Q: What does ωB97M-V//r²SCAN+rVV10 give for the reaction O-SiH2(NHtBu)* + NH3 → O-SiH2(NH2)* + tBuNH2 (co-reactant's ligand exchange; following O-H* + SiH2(NHtBu)2 → O-SiH2(NHtBu)* + tBuNH2; the grafted Si is bonded to one O of the surface) on hydroxylated α-cristobalite SiO2(101) with 4.9 single silanols per nm² (1.63 nm² surface cell) (remark: not checked against measurements)?
A: The ΔE_ads before reaction (negative if bound) is -0.61 eV, the energy of the separated products relative to the separated reactants is 0.43 eV and the reaction energy at the most stable site found, from separated reactants to separated products is 0.16 eV.

Task: estimate the RPBE//r²SCAN+rVV10 result for the reaction Si2H6(g) + H* → Si2H5* + H2(g) (exchange with a surface group; the molecule's Si atom gives one of its own H atoms to the leaving group, and takes the surface's) at a surface Si atom on H-covered Si(110) (1.25 nm² cell) (remark: not checked against measurements).
Answer: ΔE_ads before reaction (negative if bound) 0.13 eV, energy of the separated products relative to the separated reactants 0.21 eV, energy of reaction from isolated reactants to adsorbed products, before any product desorbs 0.23 eV and desorption energy of the volatile product -0.02 eV

Task: estimate the r²SCAN+rVV10 result for the etch step (*Ge)(*GeH)(*Si)SiF + HF(g) → (*Ge)(*Si)SiF2 + *GeH2 (HF breaking the Si-Ge dimer bond) on Si0.5Ge0.5(100) 2×1 with a single H bonded to each dimer atom (reactant-state bonds at one Si centre: r(Si–F) = 1.61 Å, r(Si–Si) = 2.36 Å, r(Si–Ge) = 2.39/2.45 Å, cell area = 1.22 nm²) (remark: not checked against measurements; one random arrangement of the alloy).
Answer: adsorption energy of the reactant in the initial state, negative when bound -0.39 eV and reaction energy from the separated reactants to the product -1.53 eV

Task: estimate the r²SCAN+rVV10 result for the etch step (*N)3Si(NH2) + HF(g) → (*N)3SiF + NH3(g) (HF replacing NH2) on β-Si3N4(10-10) with 4.5 × 10¹⁴ NH2/cm² and 4.5 × 10¹⁴ NH/cm² (1.32 nm² surface cell) (remark: not checked against measurements).
Answer: energy of adsorption before reaction (negative = favourable) -0.88 eV, ΔE_rxn with reactants and products at infinite separation -1.03 eV, reaction energy from separated reactants to separated products at the most favorable site found -1.14 eV, ΔE_rxn from isolated reactants to adsorbed products (before desorption) -1.44 eV and E_des of the gaseous product 0.41 eV

Q: What does ωB97M-V//r²SCAN+rVV10 give for the ligand transfer F* + HCl → Cl* + HF, which hands Cl to a top Al atom (originally bonded to 4 F and 2 O) on AlOF in amorphous form (1.39 nm² surface cell) (remark: not checked against measurements; one site of one small amorphous model; the starting site has a lower form)?
A: The adsorption energy of the reactant in the initial state, negative when bound is -0.59 eV, the ΔE (separated reactants → separated products) is 0.28 eV, the energy of reaction from the isolated reactants to the adsorbed products, without desorption is -0.21 eV and the energy to desorb the gaseous product is 0.49 eV.